C (Fd-3m), +2.4% uniaxial strain along [111]
functional: HSE12s
calculated band gap: 5.28 eV
experimental value: unstrained C (diamond, Fd-3m): band gap 5.3 eV (0 K)